First-principles data

DFT-LDA predicts that WReS₄ (tungsten rhenium sulfide) (No. 187) (lattice parameters set to WReSe₄ values) has an electronic density of states near the Fermi level (within about 0.2 eV) of 0.453 states/eV per atom. r2SCAN meta-GGA gives AlP (aluminum phosphide) (No. 187) an electronic density of states near the Fermi level (within about 0.2 eV) of 0.272 states/eV per atom, an avg. Fermi velocity v_F of 12.35 10⁵ m/s and an energy relative to zinc blende of 611.8 meV/atom. DFT-LDA predicts that Co2AgCu3 (Pm) has an electronic density of states near the Fermi level (within about 0.2 eV) of 0.895 states/eV per atom, a spin polarization near the Fermi level of -58.58 % and a largest local magnetic moment (spin contribution) of 1.474 μB. GGA-PBEsol gives TiNb₃Ru₄ intermetallic (No. 65) an electronic density of states near the Fermi level (within about 0.2 eV) of 1.044 states/eV per atom. r2SCAN+rVV10 gives BiMnO2S (P4mm) an electronic density of states near the Fermi level (within about 0.2 eV) of 0.114 states/eV per atom, a spin polarization near the Fermi level of 100 % and a largest local magnetic moment (spin contribution) of 3.328 μB. RPBE predicts that PbCaTa₂O₆ (lead calcium tantalum oxide) (No. 123) (at a pressure of 8 GPa) has an electronic density of states near the Fermi level (within about 0.2 eV) of 0.362 states/eV per atom. DFT-LDA predicts that Ni₂GaAs (nickel gallium arsenide) (No. 31) has an electronic density of states near the Fermi level (within about 0.2 eV) of 0.400 states/eV per atom. GGA-PBE gives Sr₂HfRuO₆ (strontium hafnium ruthenium oxide) (No. 87) ((100) biaxial strain, ε = +2%) an electronic density of states near the Fermi level (within about 0.2 eV) of 0.290 states/eV per atom, a spin polarization near the Fermi level of -99.17 %, a largest local magnetic moment (spin contribution) of 1.403 μB, a strain energy per atom of 9.278 meV/atom and a mean in-plane stress (negative in compression) of 5.633 GPa. WC gives LaAlGe (lanthanum aluminum germanide) (No. 109) an electronic density of states near the Fermi level (within about 0.2 eV) of 0.233 states/eV per atom. optB88-vdW gives InSb (P4/mmm) (started as P4/mmm) an electronic density of states near the Fermi level (within about 0.2 eV) of 0.541 states/eV per atom and an avg. Fermi velocity v_F of 8.882 10⁵ m/s. WC predicts that ordered W₀.₅Mo₀.₅ (No. 65) ((001) biaxial strain, ε = -1.2%) has an electronic density of states near the Fermi level (within about 0.2 eV) of 0.546 states/eV per atom and a mean in-plane stress (negative in compression) of -6.154 GPa. DFT-LDA predicts that Ag₇Cd intermetallic (No. 65) ((010) biaxial strain, ε = -2%) has an electronic density of states near the Fermi level (within about 0.2 eV) of 0.266 states/eV per atom and a mean in-plane stress (negative in compression) of -2.714 GPa. GGA-PBE predicts that ZrTi₃Si₂Ge₂ (No. 25) has an electronic density of states near the Fermi level (within about 0.2 eV) of 0.477 states/eV per atom. GGA-PBEsol gives GeTe (No. 194) (remark: doubtful) an electronic density of states near the Fermi level (within about 0.2 eV) of 0.121 states/eV per atom. rVV10 gives B2 MgPd an electronic density of states near the Fermi level (within about 0.2 eV) of 0.431 states/eV per atom, an unscreened plasma energy averaged over polarisation directions of 7.515 eV and a direction-averaged ρλ of 8.159 10⁻¹⁶ Ω m². GGA-PBEsol predicts that NbWSe4 (P-6m2) (-1.2% biaxial strain in the (0001) plane) has an electronic density of states near the Fermi level (within about 0.2 eV) of 0.459 states/eV per atom. r2SCAN meta-GGA gives Zr₂WMoN₄ (zirconium tungsten molybdenum nitride) (No. 8) ((001) biaxial strain, ε = +0.5%) an electronic density of states near the Fermi level (within about 0.2 eV) of 0.284 states/eV per atom, a strain energy per atom of 0.959 meV/atom and a mean in-plane stress (negative in compression) of 3.123 GPa. GFN1-xTB (tight binding) predicts that TiMoSe₄ (titanium molybdenum selenide) (No. 187) (+2% strain along the [0001] axis, no transverse cell relaxation) (remark: doubtful: it relaxed to a cell whose proportions differ from the given one's by over 8%) has an electronic density of states near the Fermi level (within about 0.2 eV) of 0.253 states/eV per atom, a strain energy per atom of 1.332 meV/atom and a uniaxial normal stress (compression negative) of 1.308 GPa. DFT-LDA gives HfNb₂CrC₄ (hafnium niobium chromium carbide) (No. 160) an electronic density of states near the Fermi level (within about 0.2 eV) of 0.461 states/eV per atom, a spin polarization near the Fermi level of 21.21 % and a largest local magnetic moment (spin contribution) of 1.592 μB. revPBE gives TiTaRe2 (Pmmm) an electronic density of states near the Fermi level (within about 0.2 eV) of 0.488 states/eV per atom and an avg. Fermi velocity v_F of 6.147 10⁵ m/s. rev-vdW-DF2 predicts that CoNiSi₄ (cobalt nickel silicide) (No. 166) has an electronic density of states near the Fermi level (within about 0.2 eV) of 0.192 states/eV per atom. GGA-PBEsol gives fluorite-type Al₂Cu (No. 225) (+1% biaxial strain in (111), no Poisson relaxation) an electronic density of states near the Fermi level (within about 0.2 eV) of 0.284 states/eV per atom, an avg. Fermi velocity v_F of 11.33 10⁵ m/s, a strain energy per atom of 2.181 meV/atom and a mean in-plane stress (negative in compression) of 2.433 GPa. LAK predicts that Ti₄NbN₅ (titanium niobium nitride) (No. 12) ((100) biaxial strain, ε = +2.25%) has an electronic density of states near the Fermi level (within about 0.2 eV) of 0.437 states/eV per atom. LAK predicts that Heusler MnCo₂Si has an electronic density of states near the Fermi level (within about 0.2 eV) of 0.259 states/eV per atom, an avg. Fermi velocity v_F of 6.258 10⁵ m/s, a spin polarization near the Fermi level of 93.33 % and a largest local magnetic moment (spin contribution) of 3.191 μB. In the lab, MnCo2Si (Fm-3m) shows an ordered moment of 3.57 μB (Heusler, for Mn).